DFT results

## Cd4Hg3Te7 (No. 44), neutral cadmium monovacancy (site 3 of 4), 28-atom cell, μi = μi(pure element)
r²SCAN results
remark: doubtful: it includes the strain energy of another functional's geometry
ΔEf: 2.69 eV

## Zr2PdPt3Si4 (No. 21)
MACE-MPA-0 (machine-learned potential) results
formation energy from the elements: -0.86 eV per atom

## Bi5SbS4Te5 (P1), neutral Bi vacancy (site 2 of 5), 30-atom cell, from the pure elements
vdW-DF-cx results
remark: doubtful: it includes the strain energy of another functional's geometry
ΔEf: 2.10 eV

## Ti4N3 (Cmmm), W substituting for Ti (5-fold site), 1 in 16
r²SCAN results
mean density of states in a window of roughly ±0.4 eV centred on EF: 0.483 states/eV per atom

## Ti4NiAl7 (No. 71)
r²SCAN results
V/N: 15.2 Å³ per atom

## TiMo3S6Se2 (No. 25), neutral selenium monovacancy, 48 atoms per supercell
GFN1-xTB (tight binding) results
remark: doubtful: it relaxed to a cell whose proportions differ from the given one's by over 8%
mean density of states in a window of roughly ±0.4 eV centred on EF: 0.536 states/eV per atom

## Ca6Pd5Ag (No. 65)
r2SCAN+SOC results
remark: doubtful: it includes the strain energy of another functional's geometry
formation energy from the elements: -0.60 eV per atom

## MgMnC2O6 (No. 148)
r²SCAN results
calculated largest gap near EF: 3.542 eV
calculated HOMO-LUMO gap: 3.542 eV